Computed values

A neutral vacant Sn site (site 2 of 3) in Sn3Ti2SSe9 (P1) (supercell of 30 atoms) was studied in MS-PBEl, where its average DOS within approximately ±0.4 eV of the Fermi level equals 0.351 states/eV per atom.
Within r2SCAN+rVV10, Fe substituting for Sb in tetradymite-type Sb2SeTe2 (R-3m) (1 in 14) is found to have a total magnetization of the cell of 5 μB and a largest on-site spin moment of 3.696 μB.
Zn2Ag4YSr9 (P1) (near configuration) was studied in hybrid DFT (HSE06) (remark: doubtful: it includes the strain energy of another functional's geometry), where its pair binding energy (negative = bound) equals -0.320 eV.
In2Lu6O (Fm-3m) was studied in MACE-MPA-0 (machine-learned potential), where its E_f equals -0.91 eV/atom.